First-principles data

We ran r2SCAN+rVV10 on Sr3In2P4 in C2/c and found that its elastic stiffness constant C44 is 24.3 GPa, its elastic stiffness constant C55 is 31.3 GPa, its elastic stiffness constant C66 is 31.6 GPa, its elastic stiffness constant C15 is -2.2 GPa, its elastic stiffness constant C25 is -4.6 GPa and its elastic stiffness constant C35 is -7.9 GPa.
We ran r2SCAN+rVV10 on SbPO2F6 in P-1 and found that its elastic stiffness constant C44 is 8.9 GPa, its elastic stiffness constant C55 is 9.7 GPa, its elastic stiffness constant C66 is 5.8 GPa, its elastic stiffness constant C14 is 0.6 GPa, its elastic stiffness constant C15 is -3.8 GPa and its elastic stiffness constant C16 is -0.8 GPa.
When Ni8Ge2Si in Immm is calculated with r2SCAN meta-GGA, the elastic stiffness constant C11 is 291 GPa, the elastic stiffness constant C12 is 177 GPa, the elastic stiffness constant C13 is 173 GPa, the elastic stiffness constant C22 is 246 GPa, the elastic stiffness constant C23 is 161 GPa and the elastic stiffness constant C33 is 250 GPa.
We ran r2SCAN meta-GGA on Nd2As4O9 in P-1 and found that its elastic stiffness constant C45 is 0.2 GPa, its elastic stiffness constant C46 is 4.0 GPa and its elastic stiffness constant C56 is -3.6 GPa.
We ran r2SCAN meta-GGA on SnMgCu2Se4 in Pmn2_1 and found that its elastic stiffness constant C44 is 19.1 GPa, its elastic stiffness constant C55 is 17.2 GPa and its elastic stiffness constant C66 is 19.8 GPa.
We ran r2SCAN+rVV10 on C10H12N2O2 in P-1 and found that its elastic stiffness constant C11 is 22.9 GPa, its elastic stiffness constant C12 is 13.0 GPa, its elastic stiffness constant C13 is 6.6 GPa, its elastic stiffness constant C22 is 16.8 GPa, its elastic stiffness constant C23 is 6.2 GPa and its elastic stiffness constant C33 is 40.5 GPa.
When CuRhBa4 in P2/m is calculated with r2SCAN+rVV10, the elastic stiffness constant C11 is 14.4 GPa, the elastic stiffness constant C12 is 9.2 GPa, the elastic stiffness constant C13 is 7.6 GPa, the elastic stiffness constant C22 is 27.9 GPa, the elastic stiffness constant C23 is 9.1 GPa and the elastic stiffness constant C33 is 26.3 GPa.
When PtRuCoTa in Pmmm is calculated with r2SCAN meta-GGA, the elastic stiffness constant C11 is 328 GPa, the elastic stiffness constant C12 is 210 GPa, the elastic stiffness constant C13 is 175 GPa, the elastic stiffness constant C22 is 415 GPa, the elastic stiffness constant C23 is 202 GPa and the elastic stiffness constant C33 is 405 GPa.